Calculated properties

When wurtzite BeTe (temperature: 900, bands: hse06, carriers: electrons, doping: 19) is calculated with perturbation theory (r2SCAN), the high-frequency dielectric constant used as input to AMSET is 6.8.